Task: estimate the GGA-PBEsol result for Pb3GeTe12 (space group I4/mmm).
Answer: atomic volume 31 A^3/atom

Q: What does r²SCAN give for TaWN (space group P4/nmm)?
A: The atomic volume is 12 A^3/atom.

Task: estimate the r²SCAN result for SnGe4 (space group I41/a).
Answer: atomic volume 25 A^3/atom

Task: estimate the GGA-PBEsol result for Ti6BSb2 (space group P-62m).
Answer: atomic volume 16 A^3/atom

Task: estimate the HSE result for Ag2CdSiS2Se2 (space group P1).
Answer: atomic volume 24 A^3/atom

Q: What does PET-MAD-S 1.6 (machine-learned potential) give for Sr4IrPd (space group C2/c)?
A: The atomic volume is 32 A^3/atom.

Q: What does GGA-PBEsol give for Zr5Ag (space group P4/mmm)?
A: The atomic volume is 21 A^3/atom.

Task: estimate the r²SCAN result for Hf2IrGa3 (space group R-3m).
Answer: atomic volume 16 A^3/atom

Task: estimate the GGA-PBEsol result for WCo7Rh (space group Imm2).
Answer: atomic volume 11 A^3/atom

Task: estimate the SevenNet-0 (machine-learned potential) result for Ti4MoNi (space group P4/mmm).
Answer: atomic volume 15 A^3/atom

Q: What does r²SCAN give for MnZnGa4O8 (space group F-43m)?
A: The atomic volume is 11 A^3/atom.

Task: estimate the r²SCAN result for Mn3CrFe3Co4Si5 (space group R3m) (remark: doubtful).
Answer: atomic volume 11 A^3/atom

Task: estimate the r²SCAN result for Au2Sb (space group P63/mmc).
Answer: atomic volume 22 A^3/atom

Task: estimate the PET-OMAD-S (machine-learned potential) result for K2PtTe2 (space group Immm).
Answer: atomic volume 32 A^3/atom

Q: What does SevenNet-0 (machine-learned potential) give for Ca2AgCu4As3 (space group P-4m2)?
A: The atomic volume is 18 A^3/atom.

Task: estimate the BEEF-vdW result for Mo2Ni11PdZn2 (space group I4/mmm).
Answer: atomic volume 12 A^3/atom